PBEsol gives the vacancy-mediated Y self-diffusion jump in orthorhombic yttrium monosilicide (Cmcm) (3.84 Å jump with fractional vector 0, 0, -1) (remark: not checked against measurements) an energy barrier E_b of 3.10 eV.

HSE06+D3(BJ) gives an O vacancy near the interface of amorphous HfO₂ on single-layer MoS₂ (3.1 Å into the amorphous HfO2 from interface 1, at a site bonded to 3 Hf, Fermi level at the VBM of monolayer MoS2, against O2 molecules) (remark: one site in one model; a lower structure may be missing; not checked against measurements) an E_form(q = +2) of 1.20 eV.

HSE06 on r2SCAN geometries gives a Zn atom (bonded to 5 O; to 4 O without the defect; 3.11 Å from the defect) at an O vacancy (charge +2; the missing O was bonded to 1 In, 2 Ga and 1 Zn; nearest metals Ga at 2.1 Å, Ga at 2.2 Å, In at 2.7 Å, Ga at 3.0 Å and Zn at 3.1 Å) in amorphous indium gallium zinc oxide with an atomic ratio of In:Ga:Zn = 2:1:1 (remark: such values missed their lab check; a learned potential made the glass; includes a lasting rearrangement of the glass) a nuclear quadrupole coupling constant C_Q of ⁶⁷Zn of -38.6 MHz.

self-consistent HSE06 on r2SCAN+rVV10 geometries predicts that a short-circuited CoSi₂(001)/ZrO₂(001)/CoSi₂(001) capacitor with a ferroelectric Pca2_1 film and Co-terminated electrodes (8 cation planes thick, fluorite-type CoSi2 strained to fit the film, abrupt single-domain model, polarization counted from cubic fluorite) (remark: the same calculation in HSE06 missed its lab check; a hybrid is unreliable in the metal) has an electron injection barrier at the electrode from which the polarization points away of 1.84 eV, an electron barrier height for polarization directed toward the interface of 3.12 eV, an E_F − E_V at the interface that the polarisation points away from of 3.73 eV and a hole Schottky barrier height with polarization pointing toward the interface of 2.45 eV.

r2SCAN gives a Ga atom (neighbours O at 1.82, 1.86 and 1.87 Å; H at 1.60 Å; nearest metal Ga at 3.14 Å; 1.6 Å from the defect) at an O vacancy holding two H (charge 0; as two H on metals; the missing O was bonded to 1 In, 1 Ga and 1 Zn; nearest metals Ga at 1.8 Å, Zn at 2.2 Å, In at 2.3 Å, Zn at 2.8 Å and Ga at 3.6 Å) in amorphous-phase InGaZnO₄ (remark: not checked against measurements; a learned potential made the glass; includes a lasting rearrangement of the glass; with the core hole its sign may differ) an initial-state gallium 1s core-electron binding energy minus its mean value in the film without defects of 0.41 eV and an initial-state chemical shift of the Ga 1s XPS binding energy from the same atom's defect-free value of 0.33 eV.

PBEsol on r2SCAN+rVV10 geometries gives (Y_Hf, V_O) defect pair at the 180° domain wall parallel to (100) in the polar orthorhombic Pca2₁ phase of Hf₀.₅Zr₀.₅O₂ (with the tetragonal pattern kept and the polar layers in register, cations ordered in planes that alternate along c, charge +1, defect at (0, 0, 0) and (0.25, -0.25, 0.25) of the non-polar parent's cell, 3-fold O site, one defect per 51 Å² of wall) (remark: not checked against measurements; the defect changes its form as the wall passes; uncorrected for its images' field, which can attract the wall) a magnitude of ΔE between the domains on either side of the wall of 0.131 eV.

optB88-vdW//r2SCAN+rVV10 predicts that the reaction HfCl4 → HfCl3* + Cl* at a full inhibitor layer of 1,3-dimethylimidazol-2-ylidene (bound by IMe → C5H7N2* + ½ H2; 3.4 per nm²), less one molecule per cell, on clean Cu(111) (1.48 nm² cell) (remark: not checked against measurements; the inhibitors move aside, over an unknown barrier) has an E_TS relative to the separated reactants of -0.44 eV, an activation energy E_a referenced to the adsorbed state of 0.42 eV, a TS energy on the inhibited surface relative to that on the uninhibited surface, each at its best site of 0.26 eV and a reaction energy before product desorption, relative to the separated reactants of -0.85 eV.

B3LYP-D4/C-PCM gives the first transition state in the aqueous cleavage of the In-P bond of In(OH)2(H2O)-PH2 (a cluster model of InP) by OH⁻ (3 further explicit waters, etchant at 1 mol/L, hydrolysis; at this point: In-O forms and In-P breaks) an In(central)–P(leaving) bond length of 3.635 Å, an absolute value of the imaginary frequency of 72 cm^-1, an internuclear distance of the nascent In–O bond of 2.200 Å and an angle between the forming bond and the leaving-group bond of 61 degrees.